r2SCAN+rVV10 gives Li2Mg2Ge2Te5 in P-3m1, trigonal a volume of 25.1 Å³ per atom. DFT (r2SCAN) gives SrTe2O6 in Ima2, orthorhombic a density of 4.65 g/cm³ and a cohesive energy of 4.18 eV/atom.